Calculated properties

formula; case; functional; remark; result
otherwise clean silicon (001)-(2×1) surface; "reaction SiH2* → Si* + H2(g) (elimination from an adsorbed fragment; the group's H leaves with one of its own H atoms) bridging the two atoms of one dimer (Si and Si), A = 2.36 nm² per surface cell"; transition-state theory on rev-vdW-DF2//r²SCAN+rVV10; "not checked against measurements; a higher saddle may lie on the way"; "log10 k (k in s⁻¹) at 400 °C 3.3; log10 k (k in s⁻¹) at 600 °C 5.9; log10 k (k in s⁻¹) at 800 °C 7.6; log10 k (k in s⁻¹) at 1000 °C 8.7"
α-cristobalite SiO2(101) with 4.9 single silanols per nm²; "reaction O-W(NtBu)2(NMe2)* + H2O → O-W(NtBu)2(OH)* + HNMe2 (co-reactant's ligand exchange; following O-H* + W(NtBu)2(NMe2)2 → O-W(NtBu)2(NMe2)* + HNMe2; the grafted W is bonded to one O of the surface), 1.63 nm² cell"; transition-state theory on ωB97M-V//r²SCAN+rVV10; "r2SCAN+rVV10 missed its lab check on barriers; the products lie above the transition state"; "log10(k/s⁻¹) from the adsorbed state at 300 °C 6.8; log10(k/s⁻¹) from the adsorbed state at 400 °C 7.5"
Si0.5Ge0.5(001)-(2×1), clean surface; reaction SiH3CH3(g) → SiH2CH3* + H* (dissociative adsorption) at the two atoms of one dimer (bare Si and bare Si), A = 2.46 nm² per surface cell; transition-state theory on r²SCAN+rVV10; "this method missed its lab check on barriers; one random arrangement of the alloy"; "log10(k/s⁻¹) from the adsorbed state at 800 °C 11.1; log10(k/s⁻¹) from the adsorbed state at 1000 °C 11.3"